compound & symmetry & theory & net magnetic moment μ [μB/atom] \\
\hline
orthorhombic Na2ZnCuF6 & No. 38 & DFT-r2SCAN & 0.10 \\